DFT results

CaTi(PO4)2 in C2/c
functional: r²SCAN
ΔE_hull: 5 meV/atom
E_coh: 5.95 eV atom⁻¹
theoretical density: 3.17 g/cm3

MgIrPt2 in Cmmm
functional: r²SCAN
Ir 5d partial density of states at the Fermi level per eV per Ir atom: 1.07
Pt 5d partial density of states at the Fermi level per eV per Pt atom: 0.57

FeCoZnGe in I-4m2
functional: r²SCAN
slope of ln(magnetic moment) vs. ln(volume): 2.91
K: 145 GPa

C16H18O3 in P21
functional: r2SCAN+rVV10
calculated Eg (direct): 2.54 eV

C6H5K2NaO7 in P-1
functional: r2SCAN+rVV10 shifted to the HSE06 gap
lowest photon energy with direct absorption coefficient α_dir ≥ 1 μm⁻¹: 6.64 eV
calculated blueshift of the absorption onset from the bandgap: 0.40 eV
lowest photon energy with direct absorption coefficient α_dir ≥ 10 μm⁻¹: 7.43 eV
α at 589 nm (direct transitions only): 0.00 per μm
ideal solar cell efficiency for a 0.5 μm thick absorber with direct absorption only: 0.0 %

Y5Pt2Sb in I4/mcm
functional: r²SCAN
reflectivity at 450 nm: 36 %
reflectivity at 550 nm: 44 %
reflectivity at 633 nm: 52 %
reflectivity at 650 nm: 53 %

Hf2Ga5 in P4/mbm
functional: r²SCAN
Re εr at 633 nm wavelength: -1.8
imaginary permittivity ε″ at 633 nm: 24

Ca7In3O2 in Cmmm
functional: r²SCAN
magnetization: 0.008 T
Fermi-level spin polarization: -6 %

LiBa2CuP2 in P-6m2
functional: r²SCAN
effective mass of electrons in the (001) plane: 0.48 m₀
electron effective mass along [001]: 1.1 m₀

Dy3NiSi2 in Pnma
functional: r²SCAN
elastic constant C44: 67.5 GPa
elastic constant C55: 51.5 GPa
elastic constant C66: 62.8 GPa

YRu6As4 in P-6m2
functional: r²SCAN
remark: metallic, and in good metals electrons carry most of the heat
bulk modulus divided by modulus of rigidity: 2.14
longitudinal acoustic velocity: 6.00 km s⁻¹
shear sound velocity: 3.22 km s⁻¹
average elastic wave velocity vm: 3.59 km s⁻¹
TD: 431 K
minimum lattice contribution to the thermal conductivity: 1.1 W m⁻¹ K⁻¹

KTbCu2F8 in I422
functional: r²SCAN
nearest-neighbour Cu–F distance: 1.89 angstrom
nearest-neighbour Tb–F distance: 2.29 angstrom
nearest-neighbour K–F distance: 2.62 angstrom